Y₆CoZn₅ (space group #71)
functional: r2SCAN
formation energy per atom: -0.3 eV per atom